DFT results

Task: estimate the r²SCAN result for Mn5 P4 (#87).
Answer: states at the Fermi level 0.57 per eV per atom